Calculated properties

Within HSE06, a neutral S vacancy (next to 5 Pb and 1 Sn) in Pb6CdSnS8 (space group P2/m) (32-atom cell, from the pure elements) (remark: doubtful: it includes the strain energy of another functional's geometry) is found to have a formation energy of 2.17 eV.
A neutral Ta vacancy (14-fold site) in Zr2Ta3Si4 (space group P21/c) (36-atom cell, from the pure elements) was studied in r2SCAN+rVV10, where its formation energy equals 3.37 eV.
Within PBEsol, the neutral Zn vacancy in Cu3 Zn1 (space group C2/m, monoclinic) (32-atom host supercell, Zn-rich regime) (remark: doubtful) is found to have a formation energy of 1.58 eV.
A neutral Al vacancy (next to 8 Al and 6 Cr) in Cr3Al4 (space group I4/mmm) (35-atom cell, Cr-rich) was studied in rMS-RPBEl (remark: doubtful: it includes the strain energy of another functional's geometry), where its formation energy equals 1.67 eV.
Within PBEsol, the neutral As vacancy (site 1 of 2) in As3 S2 Te1 Y6 (space group C2/m, monoclinic) (36-atom cell, chemical potentials of the pure elements) (remark: doubtful: it relaxed to a cell whose proportions differ from the given one's by over 8%) is found to have a formation energy of 3.66 eV.
The neutral Se vacancy in Pb3 S2 Se2 Sn1 (space group Cmmm, orthorhombic) (32-atom cell, chemical potentials of the pure elements) was studied in PET-OMat-S (machine-learned potential), where its formation energy equals 2.02 eV.
Within PBEsol, a neutral Se antisite on the Pd site (12-fold site) in Pd5 Se1 Sn1 (space group P4/mmm, tetragonal) (28-atom cell, chemical potentials of the pure elements) is found to have a formation energy of 1.32 eV.
The neutral Se vacancy (site 2 of 2) in Cl1 I1 Nb1 Se2 (space group P-1, triclinic) (30-atom cell, chemical potentials of the pure elements) was studied in HSE06+D3(BJ) (remark: doubtful: it includes the strain energy of another functional's geometry), where its formation energy equals 0.84 eV.
A neutral Y-on-Sn antisite (12-fold site) in Y2Sn3Sb (space group I41/amd) (24-atom cell, from the pure elements) was studied in HSE06 (remark: doubtful: it includes the strain energy of another functional's geometry), where its formation energy equals 1.13 eV.
A neutral Ga antisite on the Sb site (next to 2 Al and 2 Ga) in Al1 Ga3 Sb4 (space group C2221, orthorhombic) (32-atom cell, chemical potentials of the pure elements) was studied in SevenNet-0 (machine-learned potential), where its formation energy equals 0.87 eV.
Within MACE-MPA-0 (machine-learned potential), the neutral O vacancy in cubic double perovskite Sr2GaTaO6 (40-atom cell, chemical potentials of the pure elements) is found to have a formation energy of 5.59 eV.
Within r2SCAN+D3(BJ), the neutral Zr vacancy (site 1 of 2) in O1 Zr2 (space group P312, trigonal) (36-atom host supercell, Zr-rich regime) is found to have a formation energy of 2.71 eV.